Calculated properties

| Crystal | Space group | Theory | Enthalpy of formation [eV atom⁻¹] |
|---|---|---|---|
| ZnPtLaGe<sub>2</sub> | I-4m2 | r2SCAN | -0.8 |